DFT-r2SCAN run on alpha-cesium lead iodide (space group #221) finished: ε∞ (r2SCAN) = 5.39